Computed values

At the r2SCAN shifted to the HSE06 gap level, CuMgP4O12 (C2/c) shows a RI at 589 nm (vibration direction 56° from a) of 1.58, a refractive index along the b axis at 589 nm of 1.58 and a RI at 589 nm (27° from the c axis) of 1.61. According to r2SCAN+U shifted to the HSE06 gap, K2Fe3(P2O7)2·2H2O (P2_1/c, No. 14) has a refractive index along the b axis at 589 nm of 1.62, an index of refraction at 589 nm almost perpendicular to the ab-plane of 1.63 and a RI at 589 nm (vibration direction 4° from a) of 1.64. At the r2SCAN+rVV10 shifted to the HSE06 gap level, AmICl (Pnma, No. 62) shows a refractive index at 589 nm for light polarized along a of 2.42, a refractive index along the b axis at 589 nm of 2.47 and a refractive index along the c axis at 589 nm of 2.37. At the r2SCAN shifted to the HSE06 gap level, Tl2DyScS4 (P2/m) shows a RI at 589 nm (vibration direction 3° from a) of 2.81, a refractive index along the b axis at 589 nm of 2.82 and an index of refraction at 589 nm almost perpendicular to the ab-plane of 2.95. At the r2SCAN+rVV10 shifted to the HSE06 gap level, Sn2RbCl5 (I4/mcm, No. 140) shows a real part of the refractive index at 589 nm with the electric field perpendicular to c of 2.16 and a refractive index along the c axis at 589 nm of 2.06. According to r2SCAN+rVV10 shifted to the HSE06 gap, UPb3Na2Se6 (C2/m, No. 12) has a RI at 589 nm (vibration direction 10° from a) of 2.92, a refractive index along the b axis at 589 nm of 3.01 and a RI at 589 nm (29° from the c axis) of 3.21. According to r2SCAN shifted to the HSE06 gap, TlRuHF6 (P1, No. 1) has an index of refraction at 30° to the b-axis for a wavelength of 589 nm of 1.61, a RI at 589 nm (vibration direction 38° from a) of 1.71 and a RI at 589 nm (56° from the c axis) of 1.76. According to r2SCAN shifted to the HSE06 gap, TaUCsO6 (Imma, No. 74) has a refractive index at 589 nm for light polarized along a of 2.08, a refractive index along the b axis at 589 nm of 2.06 and a refractive index along the c axis at 589 nm of 2.06. At the r2SCAN shifted to the HSE06 gap level, DySr2NaF8 (I-4m2, No. 119) shows a real part of the refractive index at 589 nm with the electric field perpendicular to c of 1.47 and a refractive index along the c axis at 589 nm of 1.46. According to r2SCAN+rVV10 shifted to the HSE06 gap, TbPm2K3Se6 (C2/m, No. 12) has a refractive index at 589 nm normal to the ab plane of 2.32, a refractive index along the b axis at 589 nm of 2.51 and a refractive index at 589 nm for light polarized along a of 2.51. At the r2SCAN+U shifted to the HSE06 gap level, VCrO3 (P1, No. 1) shows a RI at 589 nm (vibration direction 9° from a) of 2.40, an index of refraction at 589 nm for light polarized almost perpendicular to the ac-plane of 2.44 and a RI at 589 nm (4° from the c axis) of 2.49. At the r2SCAN shifted to the HSE06 gap level, Nb8Cu2O21 (C2/m, No. 12) shows a refractive index along the b axis at 589 nm of 2.66, a 589 nm index of refraction with vibration direction approximately normal to (100) of 2.81 and a RI at 589 nm (8° from the c axis) of 3.25. At the r2SCAN+rVV10 shifted to the HSE06 gap level, AgHgBrF2 (P21/m) shows a refractive index along the b axis at 589 nm of 2.02, a RI at 589 nm (vibration direction 43° from a) of 2.14 and a RI at 589 nm (28° from the c axis) of 2.38. At the r2SCAN+rVV10 shifted to the HSE06 gap level, SmLa2Rb3Te6 (C2/m, No. 12) shows a refractive index at 589 nm normal to the ab plane of 2.54, a refractive index along the b axis at 589 nm of 2.80 and a refractive index at 589 nm for light polarized along a of 2.80. At the r2SCAN+rVV10 shifted to the HSE06 gap level, MgCaRaP2 (Cmc2_1, No. 36) shows a refractive index at 589 nm for light polarized along a of 3.15, a refractive index along the b axis at 589 nm of 3.27 and a refractive index along the c axis at 589 nm of 3.18. At the r2SCAN+rVV10 shifted to the HSE06 gap level, C6H20N6O8Pt (P-1) shows a RI at 589 nm (27° from the c axis) of 1.60, a RI at 589 nm (vibration direction 52° from a) of 1.65 and a RI at 589 nm (vibration direction 38° from a) of 1.82.